{"compound": "PtSi", "space_group": "Pnma", "system": "freestanding [010]-oriented nanowire, 0.46 nm in diameter,, modeled as a periodic Pt₂Si₂ cell of 4 atoms", "method": "PBEsol on rescaled r2SCAN geometries", "remark": "this method missed its lab check on elements' work functions; the relaxation wasn't fully converged", "work function [eV]": 4.36}
{"compound": "an adlayer of N(CH3)2 on Al/Ni-terminated NiAl(110)", "system": "0.94 nm² cell", "method": "rev-vdW-DF2", "φ (coverage 4.3 nm⁻²) [eV]": 3.81, "mean net charge per adsorbate from Bader analysis, coverage 4.3 per nm² [e]": -0.71, "φ (coverage 5.3 nm⁻²) [eV]": 3.78, "mean net charge per adsorbate from Bader analysis, coverage 5.3 per nm² [e]": -0.78}
{"compound": "an adlayer of acac on Al/Sc-terminated Al3Sc(111)", "system": "2.03 nm² cell, acac: acetylacetonate", "method": "rev-vdW-DF2", "φ (coverage 3.9 nm⁻²) [eV]": 2.66, "mean net charge per adsorbate from Bader analysis, coverage 3.9 per nm² [e]": -1.47}
{"compound": "an adlayer of HCOO on Ru(10-11)", "system": "0.93 nm² cell", "method": "rev-vdW-DF2", "φ (coverage 7.6 nm⁻²) [eV]": 3.71, "mean net charge per adsorbate from Bader analysis, coverage 7.6 per nm² [e]": -0.54, "φ (coverage 8.6 nm⁻²) [eV]": 5.40, "mean net charge per adsorbate from Bader analysis, coverage 8.6 per nm² [e]": -0.51, "φ (coverage 10.8 nm⁻²) [eV]": 6.80, "mean net charge per adsorbate from Bader analysis, coverage 10.8 per nm² [e]": -0.48}
{"compound": "an adlayer of atomic O on Al-terminated Al3Ta(110)", "system": "1.4 nm² cell", "method": "rev-vdW-DF2", "remark": "the surface itself rearranges; at best metastable in rev-vdW-DF2; lies above a mixture of thinner and denser layers in rev-vdW-DF2; may be far too high, as forms that rebuild the surface were set aside", "φ (coverage 18.6 nm⁻²) [eV]": 5.18, "mean net charge per adsorbate from Bader analysis, coverage 18.6 per nm² [e]": -1.63, "φ (coverage 19.4 nm⁻²) [eV]": 5.76, "mean net charge per adsorbate from Bader analysis, coverage 19.4 per nm² [e]": -1.62}
{"compound": "pseudomorphic titanium on rhodium (100)", "system": "3-layer film", "method": "r2SCAN+rVV10", "work function [eV]": 4.24, "d_min(first layer–Rh_sub) [Å]": 2.67, "unsigned Hirshfeld spin moment per atom in the outermost layer [μ_B]": 1.18, "ε_d − E_F (top layer) [eV]": 1.39}
{"compound": "clean W(110) surface", "system": "inhibitor layer of phenol (bound by phenol → C6H5O* + ½ H2), 1.48 nm² slab cell, inhibitor loading 0.7 molecules/nm²", "method": "r2SCAN+rVV10", "work function [eV]": 4.46}
{"compound": "clean Mo(110) surface after uptake of 14.3 N atoms/nm²", "system": "cell area 0.84 nm²", "method": "RPBE//r2SCAN+rVV10", "remark": "a rebuilt layer, which a real surface needn't reach; r2SCAN+rVV10 missed its lab check on level shifts", "work function [eV]": 4.58, "Δφ vs. the unmodified surface [eV]": 0.20}
{"compound": "pseudomorphic ruthenium on niobium (110)", "system": "3-layer film", "method": "r2SCAN+rVV10", "work function [eV]": 4.60, "d_min(first layer–Nb_sub) [Å]": 2.64, "q_Bader per atom (first layer) [e]": -0.45, "unsigned Hirshfeld spin moment per atom in the outermost layer [μ_B]": 0.93, "ε_d − E_F (top layer) [eV]": -1.33}
{"compound": "N* adlayer on Si-terminated ZrSi₂(021) (cell axes c < a < b)", "system": "A = 0.92 nm²", "method": "rev-vdW-DF2", "remark": "the surface itself rearranges; lies above a mixture of thinner and denser layers in rev-vdW-DF2", "φ (coverage 16.4 nm⁻²) [eV]": 5.20, "mean net charge per adsorbate from Bader analysis, coverage 16.4 per nm² [e]": -2.05}
{"compound": "CoSi₂", "space_group": "Fm3̄m", "system": "freestanding [110]-oriented nanowire, 0.62 nm in diameter,, modeled as a periodic Co₃Si₆ cell of 9 atoms", "method": "r²SCAN", "remark": "this method missed its lab check on elements' work functions; magnetic here, unlike the bulk, perhaps spuriously", "work function [eV]": 4.62}
{"compound": "one In atom on free-standing graphene with a six-atom hole (one ring) whose 6 rim atoms each carry one F", "system": "where it lands, in a periodic sheet of 72 atoms", "method": "r2SCAN+rVV10", "work function on the side with the atom [eV]": 3.21}
{"compound": "adlayer of Me-amd on Al-terminated θ-CuAl2(001)", "system": "1.46 nm² cell, Me-amd: N,N'-dimethylacetamidinate", "method": "rev-vdW-DF2", "remark": "the surface itself rearranges; at best metastable in rev-vdW-DF2; may be far too high, as forms that rebuild the surface were set aside", "φ (coverage 4.8 nm⁻²) [eV]": 2.15, "mean net charge per adsorbate from Bader analysis, coverage 4.8 per nm² [e]": -0.95}
{"compound": "pseudomorphic aluminum on rhenium (0001)", "system": "2-layer film", "method": "r2SCAN+rVV10", "work function [eV]": 4.16, "d_min(first layer–Re_sub) [Å]": 2.70, "q_Bader per atom (first layer) [e]": 1.08, "unsigned Hirshfeld spin moment per atom in the outermost layer [μ_B]": 0.00}
{"compound": "Ta", "space_group": "Im-3m", "system": "free-standing 3.98 nm thick (110) film, 17 atomic layers", "method": "RPBE on rescaled r2SCAN geometries", "remark": "this method missed its lab check on elements' work functions", "work function [eV]": 4.61}
{"compound": "free-standing graphene with a single C vacancy, at 4% biaxial tension", "system": "71 atoms per periodic cell of the layer", "method": "r2SCAN+rVV10", "work function [eV]": 4.64}
{"compound": "CH₃O/CoAl(110), Al/Co-terminated surface", "system": "A = 0.91 nm²", "method": "rev-vdW-DF2", "remark": "the surface itself rearranges; the program warned about an electronic state", "φ (coverage 12.1 nm⁻²) [eV]": 2.93, "mean net charge per adsorbate from Bader analysis, coverage 12.1 per nm² [e]": -0.84}
{"compound": "initially bare TiN(100), after adsorbing 11.2 Cl per nm²", "system": "0.71 nm² cell", "method": "r2SCAN+rVV10", "remark": "a rebuilt layer, which a real surface needn't reach", "work function [eV]": 6.14, "Δφ vs. the unmodified surface [eV]": 3.33}
{"compound": "Ir", "space_group": "Fm3̄m", "system": "unsupported 1.78-nm-thick nanosheet with (111) faces, made, 8 monolayers", "method": "RPBE on rescaled r2SCAN geometries", "remark": "this method missed its lab check on elements' work functions", "work function [eV]": 5.34}
{"compound": "single Nb atom on freestanding graphene with a V3 defect", "system": "adsorption site, 69-atom periodic sheet", "method": "r2SCAN+rVV10", "work function on the side with the atom [eV]": 4.44}
{"compound": "initially bare Cu(100), after adsorbing 1.0 O per nm²", "system": "1.01 nm² cell", "method": "rev-vdW-DF2//r2SCAN+rVV10", "remark": "r2SCAN+rVV10 missed its lab check on level shifts", "work function [eV]": 4.86, "Δφ vs. the unmodified surface [eV]": 0.10}
{"compound": "pseudomorphic Ag on bare θ-TaN(0001), ending in Ta", "system": "3 monolayers", "method": "r2SCAN+rVV10", "remark": "the slab's magnetism may be an artefact", "work function [eV]": 4.34, "d_min(first layer–Ta_sub) [Å]": 2.90, "q_Bader per atom (first layer) [e]": -0.27, "unsigned Hirshfeld spin moment per atom in the outermost layer [μ_B]": 0.00, "ε_d − E_F (top layer) [eV]": -4.35}
{"compound": "Cr adatom on free-standing graphene with a hexavacancy (one six-membered ring missing) whose 6 rim atoms are replaced by O", "system": "adsorption site, 66-atom periodic sheet", "method": "r2SCAN+rVV10", "work function on the side with the atom [eV]": 4.03}
{"compound": "pseudomorphic ruthenium on palladium (100)", "system": "1 ML coverage", "method": "r2SCAN+rVV10", "remark": "the slab's magnetism may be an artefact", "work function [eV]": 4.71, "d_min(first layer–Pd_sub) [Å]": 2.72, "q_Bader per atom (first layer) [e]": 0.12, "unsigned Hirshfeld spin moment per atom in the outermost layer [μ_B]": 2.21, "ε_d − E_F (top layer) [eV]": -1.18}
{"compound": "layer of adsorbed CH₃O on Ni/Si-terminated NiSi(010) (lattice parameters b < a < c)", "system": "A = 1.16 nm²", "method": "rev-vdW-DF2", "remark": "the surface itself rearranges; may be far too high, as forms that rebuild the surface were set aside", "φ (coverage 10.4 nm⁻²) [eV]": 2.67, "mean net charge per adsorbate from Bader analysis, coverage 10.4 per nm² [e]": -0.82}
{"compound": "an adlayer of atomic Cl on Co/Si-terminated CoSi(100)", "system": "1.17 nm² cell", "method": "rev-vdW-DF2", "remark": "the surface itself rearranges", "φ (coverage 13.7 nm⁻²) [eV]": 5.67, "mean net charge per adsorbate from Bader analysis, coverage 13.7 per nm² [e]": -0.61}
{"compound": "Rh", "space_group": "Fm3̄m", "system": "unsupported 1.21-nm-thick nanosheet with (110) faces, made, 9 atomic planes, ordered array of 9.8 O adatoms per nm² on the upper surface", "method": "PBEsol on rescaled r2SCAN geometries", "remark": "this method missed its lab check on elements' work functions", "work function Φ averaged over both faces [eV]": 5.90}
{"compound": "adlayer of Cp on Si-terminated tetragonal MoSi2(112)", "system": "A = 1.24 nm²", "method": "rev-vdW-DF2", "φ (coverage 0.8 nm⁻²) [eV]": 4.24, "mean net charge per adsorbate from Bader analysis, coverage 0.8 per nm² [e]": -1.60, "φ (coverage 1.6 nm⁻²) [eV]": 4.36, "mean net charge per adsorbate from Bader analysis, coverage 1.6 per nm² [e]": -1.11, "φ (coverage 2.4 nm⁻²) [eV]": 4.42, "mean net charge per adsorbate from Bader analysis, coverage 2.4 per nm² [e]": -0.94}
{"compound": "RuSi", "space_group": "Pm-3m", "system": "free-standing 0.76 nm thick (111) film, 9 atomic layers, both faces Si-terminated", "method": "r²SCAN", "remark": "this method missed its lab check on elements' work functions", "work function [eV]": 5.18}
{"compound": "adlayer of SiF on Si-terminated IrSi(011) (axes b < a < c)", "system": "A = 1.57 nm²", "method": "rev-vdW-DF2", "φ (coverage 0.6 nm⁻²) [eV]": 5.06, "mean net charge per adsorbate from Bader analysis, coverage 0.6 per nm² [e]": 0.65, "φ (coverage 2.5 nm⁻²) [eV]": 5.26, "mean net charge per adsorbate from Bader analysis, coverage 2.5 per nm² [e]": 0.61, "φ (coverage 5.1 nm⁻²) [eV]": 5.47, "mean net charge per adsorbate from Bader analysis, coverage 5.1 per nm² [e]": 0.57}
{"compound": "pseudomorphic osmium on silver (100)", "system": "2-layer film", "method": "r2SCAN+rVV10", "work function [eV]": 5.31, "d_min(first layer–Ag_sub) [Å]": 2.93, "q_Bader per atom (first layer) [e]": 0.03, "unsigned Hirshfeld spin moment per atom in the outermost layer [μ_B]": 0.21, "ε_d − E_F (top layer) [eV]": -1.74}
{"compound": "adsorbed CO layer on the Si-terminated (210) surface of TiSi (lattice constants b < c < a)", "system": "A = 0.97 nm²", "method": "rev-vdW-DF2", "φ (coverage 10.3 nm⁻²) [eV]": 6.02, "mean net charge per adsorbate from Bader analysis, coverage 10.3 per nm² [e]": -0.33, "φ (coverage 13.3 nm⁻²) [eV]": 6.21, "mean net charge per adsorbate from Bader analysis, coverage 13.3 per nm² [e]": -0.37}